When Sr4CoNbO8 in Cmmm is calculated with derived from G0W0@HSE06, the widening of HSE06's gap by G0W0 is 0.40 eV.